Simulation summary

Ag$_2$CuInS$_4$ [I$\bar{4}$2m] (+1.6% biaxial strain in the (001) plane, other dimensions held) was studied in PBEsol+DMFT, where its largest paramagnetic-state d-shell local moment at long times equals 0.029 μ_B, its highest instantaneous on-site magnetic moment of the d electrons equals 0.450 μ_B and its QP mass enhancement equals 1.006.

ZrW$_2$MoC$_4$ [C2/m] was studied in PBEsol+DMFT, where its largest paramagnetic-state d-shell local moment at long times equals 0.158 μ_B, its highest instantaneous on-site magnetic moment of the d electrons equals 1.737 μ_B and its QP mass enhancement equals 1.052.

Within PBEsol+DMFT, CuSnO$_2$ [C2/m] is found to have a largest paramagnetic-state d-shell local moment at long times of 0.836 μ_B and a highest instantaneous on-site magnetic moment of the d electrons of 0.936 μ_B.

Fe$_3$Pt$_2$Ni$_3$ [R3m] was studied in PBEsol+DMFT, where its largest paramagnetic-state d-shell local moment at long times equals 2.337 μ_B and its highest instantaneous on-site magnetic moment of the d electrons equals 2.654 μ_B.

Within PBEsol+DMFT, RbMnSb [P4/nmm] is found to have a largest paramagnetic-state d-shell local moment at long times of 4.681 μ_B and a highest instantaneous on-site magnetic moment of the d electrons of 4.716 μ_B.

ZnMn2TiO6 [R3] was studied in PBEsol+DMFT, where its largest paramagnetic-state d-shell local moment at long times equals 4.781 μ_B and its highest instantaneous on-site magnetic moment of the d electrons equals 4.803 μ_B.

Fe$_3$PtNi$_2$ [Pmma] was studied in PBEsol+DMFT, where its largest paramagnetic-state d-shell local moment at long times equals 2.361 μ_B and its highest instantaneous on-site magnetic moment of the d electrons equals 2.666 μ_B.

NbVI6 [P-31m] was studied in PBEsol+DMFT, where its largest paramagnetic-state d-shell local moment at long times equals 2.855 μ_B and its highest instantaneous on-site magnetic moment of the d electrons equals 3.051 μ_B.

Within PBEsol+DMFT, Ta$_2$W$_3$Mo$_2$ [R$\bar{3}$m] (-2% biaxial strain in the (0001) plane) is found to have a largest paramagnetic-state d-shell local moment at long times of 0.000 μ_B, a highest instantaneous on-site magnetic moment of the d electrons of 1.707 μ_B and a QP mass enhancement of 1.019.

Within PBEsol+DMFT, La$_2$NiAs [Pnma] is found to have a largest paramagnetic-state d-shell local moment at long times of 0.066 μ_B, a highest instantaneous on-site magnetic moment of the d electrons of 1.026 μ_B and a QP mass enhancement of 1.100.

Within PBEsol+DMFT, Mn$_2$FePt$_2$CoAl$_2$ [P$\bar{4}$m2] is found to have a largest paramagnetic-state d-shell local moment at long times of 3.539 μ_B and a highest instantaneous on-site magnetic moment of the d electrons of 3.700 μ_B.

HfVS$_4$ [C2/m] was studied in PBEsol+DMFT, where its largest paramagnetic-state d-shell local moment at long times equals 0.866 μ_B, its highest instantaneous on-site magnetic moment of the d electrons equals 1.890 μ_B and its QP mass enhancement equals 1.737.

BaTiSe$_3$ (barium titanium selenide) [Pm$\bar{3}$m] was studied in PBEsol+DMFT, where its largest paramagnetic-state d-shell local moment at long times equals 0.046 μ_B, its highest instantaneous on-site magnetic moment of the d electrons equals 1.486 μ_B and its QP mass enhancement equals 1.062.

RhPdIn$_2$ [P4/mmm] (P4/mmm order with 33% unlike pairs) was studied in PBEsol+DMFT, where its largest paramagnetic-state d-shell local moment at long times equals 0.091 μ_B, its highest instantaneous on-site magnetic moment of the d electrons equals 1.134 μ_B and its QP mass enhancement equals 1.091.

Within PBEsol+DMFT, CoGa$_2$Al$_6$ [P$\bar{6}$2m] is found to have a largest paramagnetic-state d-shell local moment at long times of 0.065 μ_B, a highest instantaneous on-site magnetic moment of the d electrons of 1.291 μ_B and a QP mass enhancement of 1.049.

Within PBEsol+DMFT, Pd2FeCo [Imm2] is found to have a largest paramagnetic-state d-shell local moment at long times of 2.746 μ_B and a highest instantaneous on-site magnetic moment of the d electrons of 2.903 μ_B.

NiCo$_6$Pt [P$\bar{6}$m2] was studied in PBEsol+DMFT, where its largest paramagnetic-state d-shell local moment at long times equals 0.879 μ_B, its highest instantaneous on-site magnetic moment of the d electrons equals 1.650 μ_B and its QP mass enhancement equals 2.293.

ε-nickel nitride (-2% uniaxial strain along [11-20]) was studied in PBEsol+DMFT, where its largest paramagnetic-state d-shell local moment at long times equals 0.095 μ_B, its highest instantaneous on-site magnetic moment of the d electrons equals 1.073 μ_B and its QP mass enhancement equals 1.540.

Within PBEsol+DMFT, VZrPt2S8 [P3m1] (at 0.5 GPa) is found to have a largest paramagnetic-state d-shell local moment at long times of 1.122 μ_B, a highest instantaneous on-site magnetic moment of the d electrons of 1.993 μ_B and a QP mass enhancement of 1.938.

NbCr2Se5S [Cm] was studied in PBEsol+DMFT, where its largest paramagnetic-state d-shell local moment at long times equals 2.775 μ_B and its highest instantaneous on-site magnetic moment of the d electrons equals 3.111 μ_B.

Within PBEsol+DMFT, Fe$_5$CoSi$_2$ [P$\bar{4}$m2] is found to have a largest paramagnetic-state d-shell local moment at long times of 2.344 μ_B and a highest instantaneous on-site magnetic moment of the d electrons of 2.608 μ_B.

Within PBEsol+DMFT, Zr$_3$CoSi$_3$ [C2/m] is found to have a largest paramagnetic-state d-shell local moment at long times of 0.209 μ_B, a highest instantaneous on-site magnetic moment of the d electrons of 1.395 μ_B and a QP mass enhancement of 1.168.

V4CdO10 [Amm2] was studied in PBEsol+DMFT, where its largest paramagnetic-state d-shell local moment at long times equals 1.021 μ_B and its highest instantaneous on-site magnetic moment of the d electrons equals 1.622 μ_B.

NiMoCl$_6$ [R$\bar{3}$] was studied in PBEsol+DMFT, where its largest paramagnetic-state d-shell local moment at long times equals 1.854 μ_B and its highest instantaneous on-site magnetic moment of the d electrons equals 2.316 μ_B.